Simulation summary

With HSE06, we obtain for Al₄NiRh₂Ru (Amm2) a density of states within about 0.4 eV of the Fermi level of 0.191 states/eV per atom. With r²SCAN, we obtain for a (112̄0) slab of germanium carbide (GeC) (P6̄m2) (4.8 Å thin film) a surface energy of 1.9 J/m². With vdW-DF2, we obtain for Pb substituting for Al in MgAu4Zn2Al (R-3m) (1 in 4) (remark: doubtful: it includes the strain energy of another functional's geometry) a substitution energy of 0.9 eV. With HSE06, we obtain for neutral aluminum on the platinum site (next to 8 Al and 2 Ir) in Al₈CuPt₂Ir (C222) (supercell size: 36 atoms) a density of states within about 0.4 eV of the Fermi level of 0.336 states/eV per atom. Calculations on Al₄ZnAg₃Sr₂ (C222) with HSE06 yield a density of states within about 0.4 eV of the Fermi level of 0.391 states/eV per atom. Calculations on LiPtSr₂ (Cm) with PBEsol yield a density of states within about 0.4 eV of the Fermi level of 0.581 states/eV per atom. Calculations on a neutral aluminum monovacancy in AlGa₂NAs₂ (Cm) (relative to the pure elements, supercell of 36 atoms) with PBEsol yield a formation energy of 3.7 eV. Calculations on a neutral nitrogen monovacancy (next to 3 In, 2 Sc and 1 Y) in In₃Sc₂YN₆ (Cm) (supercell size: 24 atoms) with HSE06 (remark: doubtful: the moment doesn't fit the electron count, so bands are partly filled on this k-mesh) yield a computed widest gap near the Fermi level of 0.997 eV, a computed gap between filled and empty levels of 0.000 eV, a net spin moment of the cell of 0.745 μB and a largest spin moment on one atom of 0.073 μB. Calculations on a (110) slab of In₄ScY₃ (P4/mmm) (12.9 Å thin film) with HSE12s yield a computed band gap of 0.0 eV. With LDA, we obtain for Pb substituting for Co (12-fold site) in Co2Al5 (P63/mmc) (1 in 8) a density of states within about 0.4 eV of the Fermi level of 0.386 states/eV per atom. Calculations on silicon-site magnesium in beta-strontium orthosilicate (P2₁/c) (substitution level 1/4) with HSE06 yield a substitution energy of 7.7 eV. Calculations on cobalt at a substitutional site in fcc iridium (Fm3̄m) (substitution level 1/27) with PBEsol yield a substitution energy of 0.1 eV. With PBEsol, we obtain for Pt₅Rh₂Fe₂ (Fmmm) a volume of 14 Å³ per atom. With PBEsol+SOC, we obtain for a (110) slab of CrNb (Pm3̄m) (4.3 Å thin film) a density of states within about 0.2 eV of the Fermi level of 1.396 states/eV per atom, a largest spin moment on one atom of 1.645 μB and a largest orbital moment on one atom, in size of 0.022 μB. With r²SCAN, we obtain for AuNi₄Ho (F4̄3m) a density of states within about 0.4 eV of the Fermi level of 1.052 states/eV per atom, a spin polarisation near the Fermi level of -46.09 % and a largest spin moment on one atom of 3.836 μB. With PBEsol+SOC, we obtain for the (100) surface of Co2Pt (C2/m) (3.9 Å film) a work function of 4.8 eV.